DFT results

one Ti atom on free-standing monolayer 1H-MoSe2 with one Mo vacancy | r2SCAN+rVV10 (remark: this method missed its lab check) | binding energy at the most stable site, relative to the free atom (positive = bound) 11.43 eV | energy at the most stable site relative to bulk Ti -6.56 eV | energy at the most stable site relative to an adatom on the pristine sheet -9.45 eV
zirconium nitride (ZrN) (space group Fm-3m, cubic), free-standing 0.69 nm thick (100) film, 3 monolayers | RPBE on rescaled r2SCAN geometries (remark: not checked against measurements) | energy per atom relative to the bulk crystal at 0 K 0.257 eV per atom | effective surface energy γ_eff at 0 K (excess energy per nominal area) 1.16 J/m2
beta-silicon nitride (space group P6_3/m, hexagonal), Ti interstitial, charge 0, spin 1, about Ci symmetry, nucleus: Si with 4 N at 1.73 to 1.74 Å, 3.47 Å from the atom with the most spin, mean of 2 alike, the higher in isotropic coupling's size of 2 such | r2SCAN on HSE06 geometries (remark: this charge is never the stable one; the isotropic part lacks core polarization) | ²⁹Si a_iso -13.1 MHz | ²⁹Si dipolar hyperfine coupling T (A∥ = a_iso + 2T) -0.44 MHz
bare Mo(110), reaction MoCl5 → MoCl4* + Cl* at a full inhibitor layer of 1-hexyne (bound by BuCCH → C6H9* + ½ H2; 5.9 per nm²), less one molecule per cell,, 1.54 nm² cell, gas at 10 Pa | transition-state theory on optB88-vdW//r2SCAN+rVV10 (remark: not checked against measurements; from a constrained structure, not a true saddle; the adsorbed precursor is ionized, so this holds only at about one per cell; the inhibitors move aside, over an unknown barrier; the rate leaves out the wait in a deeper state, so may be far too fast; the top may be a constrained point on the way into the layer; with estimated vibrations) | Arrhenius Ea of the reaction from the adsorbed state at 400 °C 0.74 eV | common logarithm of the forward reaction rate coefficient (per second, from the adsorbed state) at 400 °C 6.6 | log10(r_fwd / s⁻¹) per site at 400 °C, reverse reaction neglected 2.8